DFT results

DFT (r2SCAN) gives Y3NbO7 in Pnma (on the lattice of La3NbO7) a mean distance to the nearest neighbour of 2.124 Å and a mean distance from the Y site to its first shell of neighbours of 2.468 Å.

DFT-PBEsol predicts that O7 Si2 Ti2 in #12 (+2.25% strain along [010], no Poisson relaxation) has a mean distance to the nearest neighbour of 1.710 Å, a shortest distance from Ti to its first shell of neighbours of 2.037 Å and a longest distance from Ti to its first shell of neighbours of 2.100 Å.